1. monoclinic hafnia, Si-C pair (Si_Hf–C_O), charge +2, on the O site with 3 Hf at 2.04 to 2.14 Å, atom: C with 2 O at 1.44 to 1.48 Å, 1 Si at 1.84 Å and 1 Hf at 2.41 Å, part of the defect: PBEsol ΔSCF on r²SCAN geometries (remark: such values missed their lab check) C 1s core-level shift with respect to the carbon interstitial in the +4 charge state -5.91 eV
2. zincblende gallium(III) arsenide, H-vacancy pair (H_i–V_As), charge +1, spin 1/2, about Cs symmetry, nucleus: Ga with 3 As at 2.46 to 2.48 Å and 1 H at 2.79 Å, with the most spin: DD-PBE0 on HSE06 geometries (remark: this charge is never the stable one; the isotropic part lacks core polarization) gallium-69 contact hyperfine constant 1374 MHz, axial hyperfine coupling constant b of ⁶⁹Ga (with A∥ = a + 2b) 63.0 MHz
3. O-precovered Ru(0001) (0.25 ML, hcp sites, 2×2), surface O atom (bonded to 3 Ru, and to Zr of the adsorbate; 0.2 Å above the adsorbate-free surface's top heavy atom) beside intact adsorbed ZrCl4, areal coverage of 0.99 per square nanometer: r²SCAN ΔSCF on r²SCAN+rVV10 geometries (remark: its lab check passed, but had no case like this) EB(O 1s) (EF = 0, calibrated to one experimental line) 530.78 eV
4. [GaF3(H2O)3] = [GaF3(OH)(H2O)2]⁻ + H⁺ in aqueous solution: ωB97M-V/SMD//B3LYP-D4 with 12 explicit outer waters (remark: this method missed its lab check; the method's mean absolute error on like measurements is 1.6 log units) ionisation constant pKa at 25 °C 9.0, standard Gibbs free energy change for the reaction at 25 °C 51.3 kJ mol⁻¹
5. bare copper(111), reaction HfCp(NMe2)3 → Hf(C5H5)(NMe2)2* + NMe2* (HfCp(NMe2)3 = (cyclopentadienyl)tris(dimethylamido)hafnium) at a full inhibitor layer of butanethiol (bound by BuSH → C4H9S* + ½ H2; 6.1 per nm²), less one molecule per cell,, 1.48 nm² supercell, gas pressure 10 Pa: transition-state theory on r²SCAN+rVV10 (remark: not checked against measurements; a surface atom is drawn up, over an unknown barrier; from a constrained structure, not a true saddle; its electronic state is in doubt; with estimated vibrations) log10 of the frequency factor for reaction of the adsorbed molecule in s⁻¹ at 250 °C 9.8, common logarithm of the forward reaction rate coefficient (per second, from the adsorbed state) at 250 °C -30.5
6. lone hafnium (Hf) atom on free-standing monolayer hexagonal BN with a single B vacancy whose 3 surrounding atoms are O-substituted: HSE06+rVV10 on r²SCAN+rVV10 geometries (remark: the same calculation in r2SCAN+rVV10 missed its lab check) binding energy at the most stable site, relative to the free atom (positive = bound) 1.82 eV, energy at the penetration transition state, referenced to the free atom 0.36 eV, most favorable site energy, adatom on the perfect sheet as reference -1.04 eV, transition-state energy of through-layer migration, adatom on the pristine layer as reference 1.14 eV
7. gas-phase dissociation AlH2Me → AlH2 + CH3: r²SCAN-D4//ωB97X-D3(BJ) (remark: not checked against measurements) BDE(0 K) 3.22 eV
8. Si(100)-(2×1), with one H on each dimer atom, surface Si atom (bonded to 3 Si, and to O of the adsorbate; level with the adsorbate-free surface's top heavy atom) beside reacted acetone (turned into C3H7O (with H from the slab, on Si)), coverage 0.85 per nm²: r²SCAN+rVV10 (remark: other products may be lower) d_min(Si–Si) 2.37 angstrom, longest Si–Si bond 2.40 angstrom, bond length between surface Si and adsorbate O 1.65 angstrom